PBEsol+DMFT gives TaVSn (space group Imma) a largest lasting magnetic moment of any d shell in the paramagnetic regime of 0.288 μ_B, a largest instantaneous d-shell magnetic moment of 1.897 μ_B and an effective mass enhancement of 1.185. PBEsol+DMFT gives L12 CrNi3 (space group Pm-3m) (+2% uniaxial strain along [001]) a largest lasting magnetic moment of any d shell in the paramagnetic regime of 2.726 μ_B and a largest instantaneous d-shell magnetic moment of 3.219 μ_B. PBEsol+DMFT predicts that rhombohedral AlNiF6 (space group R-3) (on the lattice of CrNiF6) has a largest lasting magnetic moment of any d shell in the paramagnetic regime of 2.825 μ_B and a largest instantaneous d-shell magnetic moment of 2.852 μ_B. PBEsol+DMFT predicts that tetragonal CaCo2Si2 (space group I4/mmm) (-2.4% biaxial strain in the (001) plane) has a largest lasting magnetic moment of any d shell in the paramagnetic regime of 0.052 μ_B, a largest instantaneous d-shell magnetic moment of 1.337 μ_B and an effective mass enhancement of 1.187. PBEsol+DMFT gives CrNi2PtN (space group P4/mmm) a largest lasting magnetic moment of any d shell in the paramagnetic regime of 2.654 μ_B and a largest instantaneous d-shell magnetic moment of 3.108 μ_B. PBEsol+DMFT predicts that cubic TaHfWMo (space group F-43m) has a largest lasting magnetic moment of any d shell in the paramagnetic regime of 0.155 μ_B, a largest instantaneous d-shell magnetic moment of 1.763 μ_B and an effective mass enhancement of 1.047. PBEsol+DMFT gives AlB2-type NbB2 (+1.6% biaxial strain in the (10-10) plane) a largest lasting magnetic moment of any d shell in the paramagnetic regime of 0.042 μ_B, a largest instantaneous d-shell magnetic moment of 1.681 μ_B and an effective mass enhancement of 1.069. PBEsol+DMFT predicts that tetragonal ZrTiAu (space group I4mm) has a largest lasting magnetic moment of any d shell in the paramagnetic regime of 0.110 μ_B, a largest instantaneous d-shell magnetic moment of 1.642 μ_B and an effective mass enhancement of 1.083.